Computed values

IrAl (Pm-3m), Nb migration by the vacancy mechanism, on Ir's site, paired with a vacancy of Ir by r²SCAN => net Bader charge of the Nb atom in the transition state -0.24 e, Nb magnetic moment at the saddle point 1.08 Bohr magnetons, relaxation volume ΔV$_{rel}$ at the transition state 9.1 Å^3, shortest Nb-Al interatomic distance at the saddle point 2.61 Å, shortest Nb-Ir interatomic distance at the saddle point 2.84 Å
W$_{2}$C (P$\bar{3}$1m, no. 162), niobium diffusing by the vacancy mechanism, substituting for W, as a complex with a vacant W site by r²SCAN => Bader charge of Nb in the lowest-energy configuration 1.34 e, magnetic moment of the niobium atom in the minimum-energy configuration 0 Bohr magnetons, defect-induced volume change upon relaxation, lowest-energy state -2.0 Å^3, closest Nb-C contact in the lowest-energy structure 2.14 Å
monoclinic ZrO$_{2}$, complex formed by a germanium atom occupying a zirconium lattice site and a niobium atom occupying a zirconium lattice site (Ge$_{Zr}$–Nb$_{Zr}$), charge +1, atom: Nb with 7 O at 1.92 to 2.32 Å, part of the defect by r²SCAN => ground-state q$_{Bader}$(Nb) 2.83 e
HfB$_{2}$ (P6/mmm, no. 191), niobium diffusing by the vacancy mechanism, substituting for Hf, as a complex with a vacant Hf site by r²SCAN => Bader charge of Nb in the lowest-energy configuration 1.40 e, magnetic moment of the niobium atom in the minimum-energy configuration 0 Bohr magnetons, defect-induced volume change upon relaxation, lowest-energy state -5.6 Å^3, closest Nb-B contact in the lowest-energy structure 2.47 Å, closest Nb-Hf contact in the lowest-energy structure 3.10 Å
Zr-site Nb in amorphous ZrB$_{2}$, unweighted average over sites by r²SCAN (remark: a learned potential made the glass) => Bader effective charge of Nb, positive for electron loss 1.13 e, Nb Bader volume 14.7 Å^3, magnetic moment on Nb 0 Bohr magnetons, shortest interatomic distance from Nb 2.34 Å
RuSi (Pm$\bar{3}$m, no. 221), niobium diffusing by the vacancy mechanism, substituting for Ru, as a complex with a vacant Ru site by r²SCAN => net Bader charge of the Nb atom in the transition state 0.66 e, Nb magnetic moment at the saddle point 0 Bohr magnetons, relaxation volume ΔV$_{rel}$ at the transition state 7.7 Å^3, shortest Nb-Si interatomic distance at the saddle point 2.52 Å, shortest Nb-Ru interatomic distance at the saddle point 2.98 Å
W-site Nb in amorphous W$_{39}$Si$_{23}$N$_{38}$, unweighted average over sites by r²SCAN (remark: a learned potential made the glass) => Bader effective charge of Nb, positive for electron loss 1.34 e, Nb Bader volume 13.2 Å^3, magnetic moment on Nb 0 Bohr magnetons, shortest interatomic distance from Nb 2.10 Å
Ti2AlC (P63/mmc), Nb migration by the vacancy mechanism, on Al's site, paired with a vacancy of Al by r²SCAN => net Bader charge of the Nb atom in the transition state -0.94 e, Nb magnetic moment at the saddle point 0 Bohr magnetons, relaxation volume ΔV$_{rel}$ at the transition state 2.0 Å^3, shortest Nb-Ti interatomic distance at the saddle point 2.61 Å, shortest Nb-Al interatomic distance at the saddle point 2.73 Å